Calculated properties

Q: What does r²SCAN give for barium iridium trioxide (BaIrO<sub>3</sub>) (No. 185)?
A: The shear modulus of elasticity is 29 GPa and the Young's modulus is 77 GPa.